r²SCAN+rVV10 run on K6AuCl5 (C2/m) finished: average volume per atom = 31.2 Å^3/atom
r2SCAN run on B2Ge2O5 (No. 1) finished: oxygen 2p occupation number per atom = 4.9, oxygen 2p band centre (filled states only, valence band top at zero) = -4.49 eV
r2SCAN run on Cs2F10H4Pt (No. 14) finished: main component Vzz of the EFG tensor at Cs = 2.93 ×10²¹ V/m², ηQ(Cs) = 0.11, absolute value of the nuclear quadrupole coupling constant of cesium = 0.243 MHz, highest Cs NQR frequency = 0.052 MHz
r2SCAN run on intermetallic Sc5Mg24 (No. 217) finished: formation enthalpy = -0.01 eV per atom
r2SCAN run on intermetallic CaMgRhIn3 (No. 51) finished: ħω_p (intraband, unscreened) = 3.89 eV, smallest eigenvalue of the unscreened plasma frequency tensor = 3.18 eV, energy of the lowest plasmon mode = 12.41 eV, localized surface plasmon resonance quality factor −ε1/ε2 at 633 nm = 0.02, solar absorptance at zero transmittance = 41 %, luminous transmittance T_lum for a 10 nm thin film = 18 %
r2SCAN run on intermetallic Y2Au4Al3 (No. 64) finished: Au–Al nearest-neighbor distance = 2.57 Å, Y–Au nearest-neighbor distance = 3.09 Å
r²SCAN+rVV10 run on barium platinum sulfide Ba8Pt3S (No. 166) finished: electron count per formula unit in the interstitial region = 0.19
r2SCAN run on LiPb2MnO6 (R3) finished: oxygen 2p occupation number per atom = 4.9, centre of gravity of the occupied O 2p states with respect to the Fermi energy = -3.56 eV
r2SCAN run on K2O15Si6Ti (No. 4) finished: average Bader volume of K = 20.8 Å³, average Bader volume of Ti = 6.8 Å³, average Bader volume of Si = 2.8 Å³, average Bader volume of O = 17.2 Å³
r²SCAN+U run on YBiCr2O6 (R3) finished: ratio of bulk to shear moduli (K/G) = 1.85, longitudinal wave speed cL = 6.12 km s⁻¹, speed of sound (transverse waves) = 3.43 km s⁻¹, vm = 3.82 km s⁻¹, ΘD = 504 K, κph,min = 1.4 W/m·K
r2SCAN run on gadolinium cobalt boride GdCo2B2 (No. 139) finished: electronic density of states at the Fermi level N(EF) = 0.33 per eV per atom
r²SCAN shifted to the HSE06 gap run on rubidium barium plutonium oxide Rb3BaPu2O9 (No. 8) finished: real part of the refractive index at 589 nm with the electric field 32° off the a axis = 2.15, RI at 589 nm (32° from the c axis) = 2.22, refractive index at 589 nm in a direction 3° from the b axis = 2.23
HSE06 run on AgCoCl4 (P2/c) finished: calculated band gap = 1.29 eV
r²SCAN+rVV10 run on Ba8Br4N3P (No. 166) finished: me* (DOS) = 1.3 m_0, NC (300 K) = 3.6e+19 cm^-3, CB1–CB2 separation = 0.00 eV, hole effective mass = 3.7 m_0, hole density-of-states effective mass = 5.1 m_0, 300 K effective density of valence-band states NV = 2.9e+20 cm^-3
r²SCAN + SOC run on Sr2BrClF2 (P4mm) finished: ΔSO = 0.36 eV, valence-band spin splitting = 0.00 meV, spin-splitting energy ΔE (CB) = 0.00 meV
r²SCAN+rVV10 run on CaSO4·2H2O (No. 15) finished: bulk modulus B = 52 GPa; vs expt.: bulk modulus 42 GPa (gypsum, equation of state)